Computed values

With vdW-DF-cx, we obtain for Pb₂ZnTiO₅ [#107] a net magnetization of 0.00 μ_B/atom.
With r2SCAN+U, we obtain for CoF₃ [#88] a net magnetization of 0.00 μ_B/atom.
Calculations on Cr₂SI₃ [#46] with r2SCAN+rVV10 yield a net magnetization of 1.17 μ_B/atom.
With r2SCAN+rVV10, we obtain for Zr5CuSb3 [P63/mcm] a net magnetization of 0.00 μ_B/atom.
With DFT-r2SCAN, we obtain for Ca3Bi2Sb [P63/mcm] a net magnetization of 0.00 μ_B/atom.
With DFT-PBE, we obtain for Ta₂OsB₂ [#127] a net magnetization of 0.00 μ_B/atom.
Calculations on RbCaBi [#62] with r2SCAN+rVV10 yield a net magnetization of 0.00 μ_B/atom.
Calculations on Li₂CaPb [#225] with r2SCAN+rVV10 yield a net magnetization of 0.00 μ_B/atom.
With r2SCAN+rVV10, we obtain for Ba₂BiSbO₆ [#148] a net magnetization of 0.00 μ_B/atom.
With DFT-PBE, we obtain for Sr3Al2Bi4 [C2/c] a net magnetization of 0.00 μ_B/atom.
With r2SCAN+U, we obtain for CCTO (CaCu₃Ti₄O₁₂) a net magnetization of 0.00 μ_B/atom.
Calculations on ThTc₂Ru₂B₄ [#77] with DFT-PBEsol yield a net magnetization of 0.00 μ_B/atom.
With DFT-r2SCAN, we obtain for ScPdCuAu [P4/nmm] a net magnetization of 0.00 μ_B/atom.
Calculations on ilmenite-type LiAsO₃ [#148] with r2SCAN+rVV10 yield a net magnetization of 0.00 μ_B/atom.
Calculations on GdBi₂O₄Cl [#123] with r2SCAN+rVV10 yield a net magnetization of 0.00 μ_B/atom.
With DFT-r2SCAN, we obtain for LiBO₂ [#21] a net magnetization of 0.00 μ_B/atom.